Computed values

DD-RSH-CAM + a hydrogenic model with r2SCAN's band mass run on beta-molybdenum disilicide, interstitial ruthenium atom (remark: an unsure finite-size correction; a lower state may be missing; less sure for a partly filled d or f shell; this method missed its lab check) finished: trap level E_t − E_v (0/-) = 0.00 eV, trap depth E_c − E_t (0/-) = 0.36 eV, trap level E_t − E_v (-/2-) = 0.00 eV, trap depth E_c − E_t (-/2-) = 0.36 eV
harmonic transition-state theory on optB88-vdW//rev-vdW-DF2 run on surface reaction MoO2Cl2_ads → MoO2Cl_ads + Cl_ads on Mo(110) with 10.7 × 10¹⁴ cm⁻² of preadsorbed O, simulation cell of 1.12 nm² in the surface plane (remark: the same calculation in rev-vdW-DF2 missed its lab check on clean surfaces' barriers; the layer rearranges into a higher form than its reference, and a lower one may exist; an adsorbed state may be short-lived; it may split as it lands; the layer has a lower arrangement that the search missed; the barrier may be far too high, as the path may not begin at the reactant's lowest pose; no saddle was found on the path; may be too fast, as any rise to the separated fragments isn't counted) finished: log10 of the forward rate coefficient in s⁻¹ at 200 °C = 3.7, log10 of the forward rate coefficient in s⁻¹ at 300 °C = 5.3, log10 of the forward rate coefficient in s⁻¹ at 400 °C = 6.5
ωB97M-V//ωB97X-D3(BJ) run on reaction VOCl⁺(g) → VCl(g) + O⁺(g) (remark: not checked against measurements) finished: energy change on dissociation at 0 K = 11.18 eV
rev-vdW-DF2 run on Sn on B's site in free-standing monolayer h-BN (remark: the conduction band edge is a weakly bound state; such values missed their lab check) finished: trap depth E_c − E_t (0/-) = 2.67 eV
rev-vdW-DF2 run on single W impurity on a lattice site in the uppermost plane of the stepped (211) surface of Rh (remark: this method missed its lab check on pure metals) finished: formation energy of substitutional W on the Rh site (referenced to the elemental solids) = -0.07 eV, energy change on moving the impurity to this site from an equivalent site 4.5 Å below the surface = 0.85 eV
r2SCAN+rVV10 run on ZrO2 (Pca2₁) doped with Ce at 6.25% of the cation sublattice, one Zr30Ce2O64 quasi-random supercell as a single-domain (001) film, equibiaxial strain of -1%, Voigt axes set with 1 on the long axis and 3 on the polarization vector counted from the fluorite structure (remark: not checked against measurements) finished: piezoelectric modulus d33,f of a laterally clamped film along the surface normal = -3.80 pm/V
r²SCAN run on CrB-type yttrium monosilicide, r2SCAN-optimized geometry with lattice parameters c < a < b finished: specific Sharvin conductance, (111) plane = 0.518 ×10¹⁵ S/m²
rev-vdW-DF2//r2SCAN+rVV10 run on TiN(100) (clean surface), bis(tert-butylimido)bis(dimethylamido)molybdenum adsorbed on a full inhibitor layer of ethanol (bound by EtOH → C2H5O* + ½ H2; 6.7 per nm²), less one molecule per cell,, lateral cell area: 1.78 nm² (remark: not checked against measurements) finished: non-dissociative adsorption energy (negative if bound) = -0.56 eV